Task: estimate the PBEsol on HSE06 geometries result for a Ga dangling bond (backed by three N) (charge 0; spin moment 1 μB; 0.6 Å into the GaN from the interface; nearest its centre are Ga at 0.0 Å, N at 2.0 Å and N at 2.0 Å) in a stack of SiO₂-covered GaN(11̄00) (remark: atoms' shifts narrowly missed their lab check; one small model of the interface).
Answer: defect-induced Ga 2p BE shift in the initial-state approximation (one atom, 0.0 Å from the defect center) 0.23 eV, defect-induced N 1s BE shift without final-state effects (one atom 2.0 Å from the defect center, lower signed value of the 2 site types there) 0.03 eV, defect-induced ΔE_B(N 1s) (initial state, averaged over 2 atoms 2.0 Å from the defect center, higher of 2 distinct values there) 0.09 eV, defect-induced Si 2p BE shift in the initial-state approximation (one atom, 3.0 Å from the defect center) 0.04 eV, defect-induced Ga 2p BE shift in the initial-state approximation (one atom, 3.1 Å from the defect center) 0.00 eV and defect-induced Ga 2p XPS binding energy shift in the initial-state approximation, averaged over 4 atoms located 3.2 Å from the center of the defect 0.02 eV

Task: estimate the PBEsol on HSE06 geometries result for an N vacancy (charge 0; spin moment 1 μB; 4.2 Å into the GaN from the interface at the Ga face (0001) of GaN; nearest its centre are Ga at 1.9 Å, Ga at 1.9 Å and Ga at 1.9 Å) in a stack of pseudomorphic Al₀.₂₅Ga₀.₇₅N layer on a GaN(0001) substrate (remark: atoms' shifts narrowly missed their lab check; one small model of the interface; the alloy is an ordered stand-in).
Answer: defect-induced Ga 2p XPS binding energy shift in the initial-state approximation, averaged over 4 atoms located 1.9 Å from the center of the defect 0.34 eV, defect-induced N 1s XPS binding energy shift in the initial-state approximation, averaged over 5 atoms located 3.1 Å from the center of the defect 0.14 eV, defect-induced N 1s XPS binding energy shift in the initial-state approximation, averaged over 6 atoms located 3.2 Å from the center of the defect 0.01 eV, defect-induced Ga 2p BE shift in the initial-state approximation (one atom, 3.2 Å from the defect center) -0.02 eV and defect-induced N 1s BE shift in the initial-state approximation (one atom, 3.3 Å from the defect center) -0.04 eV